bare (100) face of TiN, intact adsorbed acetic acid, coverage 0.86 per nm² / r2SCAN on r2SCAN+rVV10 geometries / WF after adsorption 2.34 eV
Ru(0001) with one fcc-bound H atom per top-layer Ru atom, intact adsorbed NH, coverage 0.99 per nm² / r2SCAN on r2SCAN+rVV10 geometries (remark: at best metastable, as a reacted form is lower; a bond of the surface opens) / WF after adsorption 4.64 eV
bare Rh(111), adsorbed product of the step TiCl4 → TiCl3* + Cl*, coverage 1.01 per nm² / r2SCAN on r2SCAN+rVV10 geometries (remark: the product may have lower forms) / WF after adsorption 5.41 eV
clean Mo(110), reacted Si(nPr)Cl3 (split into C3H7Si (on Mo) and 3 × Cl (on Mo)), coverage 0.89 per nm² / r2SCAN on r2SCAN+rVV10 geometries (remark: other products may be lower) / WF after adsorption 4.29 eV
bare Cu(111), adsorbed atomic O, coverage 1.14 per nm² / r2SCAN on r2SCAN+rVV10 geometries / WF after adsorption 5.10 eV
clean Ir(111), reacted SiBr4 (split into Br2Si (on Ir) and 2 × Br (on Ir)), coverage 0.98 per nm² / r2SCAN on r2SCAN+rVV10 geometries (remark: other products may be lower) / WF after adsorption 5.15 eV
TiSi₂(001) (Strukturbericht C54, clean surface), intact adsorbed OH, coverage 0.64 per nm² / r2SCAN on r2SCAN+rVV10 geometries (remark: the thin slab distorts; the surface is metastable, as it has a lower form) / WF after adsorption 3.72 eV
bare Pnma-NiSi(010) (shortest cell edge along b), intact adsorbed CF2, coverage 0.89 per nm² / r2SCAN on r2SCAN+rVV10 geometries (remark: the thin slab distorts; the surface is metastable, as it has a lower form; at best metastable, as a reacted form is lower; a bond of the surface opens) / WF after adsorption 5.13 eV
bare (110) face of RuAl, reacted Pt(MeCp)Me3 (split into C8H12Pt (on Al and Ru), CH3 (on Al and Ru) and H (on Ru)), coverage 1.00 per nm² / r2SCAN on r2SCAN+rVV10 geometries (remark: other products may be lower) / WF after adsorption 3.93 eV
bare Al(111), intact adsorbed ZrCl4, coverage 0.91 per nm² / r2SCAN on r2SCAN+rVV10 geometries / WF after adsorption 4.98 eV
clean CoSi₂(111) surface with Si–Co–Si trilayer termination, intact adsorbed NH, coverage 0.91 per nm² / r2SCAN on r2SCAN+rVV10 geometries (remark: a bond of the surface opens) / WF after adsorption 4.86 eV
clean W(110), reacted XeF2 (split into Xe (on W) and 2 × F (on W)), coverage 0.88 per nm² / r2SCAN on r2SCAN+rVV10 geometries (remark: other products may be lower) / WF after adsorption 4.76 eV
clean Co(0001), intact adsorbed HCOOH, coverage 1.19 per nm² / r2SCAN on r2SCAN+rVV10 geometries / WF after adsorption 4.70 eV